Q: What does DFT (r2SCAN) give for HfGaGe [Cmcm]?
A: The cell volume per atom is 17.6 Å³ per atom.

Q: What does DFT (r2SCAN) give for Sb$_4$B$_3$N$_3$ [P321]?
A: The cell volume per atom is 22.5 Å³ per atom.

Q: What does r2SCAN+rVV10 give for In$_2$ScTl$_3$Se$_6$ [C2/m]?
A: The bulk modulus K is 49 GPa.

Q: What does a learned potential, on slabs that it relaxed and DFT didn't give for MgFe17Hg4Zn4 [P4/m]?
A: The average surface energy of the equilibrium crystal shape from slabs relaxed with a machine-learned potential rather than DFT is 1.49 J/m2, the area fraction of the dominant facet family in the Wulff shape (MLIP-relaxed slabs, no DFT relaxation) is 47 %, the flatness of the equilibrium crystal shape from slabs relaxed with a machine-learning potential rather than DFT is 1, the equilibrium crystal shape (ECS) elongation from MLFF-relaxed slabs without DFT relaxation is 1.27 and the equilibrium morphology sphericity (slabs optimised by ML potential, not by DFT) is 0.93.